r²SCAN with HSE06 band edges gives a largely disordered MgZn gate on amorphous Al2O3 (remark: a learned potential made the glass; doubtful) an EF − Ev at the interface of 4.799 eV.
r²SCAN+rVV10 predicts that Cmcm V2B3(010) on P63/mmc MoTe2(0001) has a d_min (film–substrate) of 2.61 angstrom and an interfacial dipole shift of -0.17 eV.
r2SCAN gives crystalline NiRu on amorphous ZrO2 with 7 O/nm² between them (remark: a learned potential made the glass) a workfunction of the detached gate metal of 6.136 eV and an unrelaxed interfacial separation energy per unit area of 1.631 J/m2.
r²SCAN with HSE06 band edges predicts that the ZnSe(001)/Ni2Ga3 interface (remark: this method failed its lab check) has an Ec − EF at the interface of 0.85 eV and an EF − Ev at the interface of 1.44 eV.